First-principles data

At the r2SCAN+U level, CoTaO4 (space group No. 109) shows a volume of 10.9 Å³ per atom.
According to DFT (r2SCAN), TiCr2Ir3 (space group No. 13) has a volume of 14.1 Å³ per atom.